Sc3CoAl3Ge2 (#189), (10-10) biaxial strain, ε = +0.5% | r²SCAN+rVV10 | near-Fermi-level density of states (DOS, window half-width ≈ 0.2 eV) 0.293 states/eV per atom | ΔE vs. the undeformed cell 0.665 meV atom⁻¹ | mean in-plane normal stress in the tension-positive convention 1.224 GPa
CuPtAl2 (#47), keeping the IrPtAl2 lattice | r²SCAN+SOC | near-Fermi-level density of states (DOS, window half-width ≈ 0.2 eV) 0.299 states/eV per atom | average Fermi velocity 7.703 10⁵ m/s
CaAuAl (#189) | HSE06 | near-Fermi-level density of states (DOS, window half-width ≈ 0.2 eV) 0.457 states/eV per atom
TiMo2Sn (#40) | revTPSS | near-Fermi-level density of states (DOS, window half-width ≈ 0.2 eV) 0.561 states/eV per atom
TiNb3C4 (Pm-3m), on the lattice of Nb3CrC4 | r²SCAN+SOC | near-Fermi-level density of states (DOS, window half-width ≈ 0.2 eV) 0.315 states/eV per atom
ordered Ti0.5Zr0.5SnP (#99) | LDA (VWN) | near-Fermi-level density of states (DOS, window half-width ≈ 0.2 eV) 0.512 states/eV per atom
ScCo2BSi (I4mm) | LDA (VWN) | near-Fermi-level density of states (DOS, window half-width ≈ 0.2 eV) 0.400 states/eV per atom
VC2 (#191), keeping the VB2 lattice | HSE12s | near-Fermi-level density of states (DOS, window half-width ≈ 0.2 eV) 0.289 states/eV per atom | spin polarisation of the electronic states near the Fermi level 13.15 % | largest atomic spin magnetic moment 1.801 μB
K2RuO2F (#164) | LDA (VWN) | near-Fermi-level density of states (DOS, window half-width ≈ 0.2 eV) 0.694 states/eV per atom | spin polarisation of the electronic states near the Fermi level -29.08 % | largest atomic spin magnetic moment 0.372 μB
MnCoNiCd (F-43m) | r2SCAN | near-Fermi-level density of states (DOS, window half-width ≈ 0.2 eV) 0.754 states/eV per atom | average Fermi velocity 3.787 10⁵ m/s | spin polarisation of the electronic states near the Fermi level -51.28 % | largest atomic spin magnetic moment 3.732 μB
BaTiMnAs2O (#47) | BEEF-vdW | near-Fermi-level density of states (DOS, window half-width ≈ 0.2 eV) 0.473 states/eV per atom | spin polarisation of the electronic states near the Fermi level 7.80 % | largest atomic spin magnetic moment 3.345 μB
InSbTe4 (#12) | rVV10 | near-Fermi-level density of states (DOS, window half-width ≈ 0.2 eV) 0.580 states/eV per atom
Ag5InGe (#123) | WC | near-Fermi-level density of states (DOS, window half-width ≈ 0.2 eV) 0.354 states/eV per atom
AgCu (Pm-3m), on the lattice of PdCu | mTASK | near-Fermi-level density of states (DOS, window half-width ≈ 0.2 eV) 0.240 states/eV per atom | average Fermi velocity 14.74 10⁵ m/s
Cu5Si (#189) | r²SCAN+D3(BJ) | near-Fermi-level density of states (DOS, window half-width ≈ 0.2 eV) 0.299 states/eV per atom
InP3Sb4 (#8), keeping the InB3Sb4 lattice | HSE06 | near-Fermi-level density of states (DOS, window half-width ≈ 0.2 eV) 0.369 states/eV per atom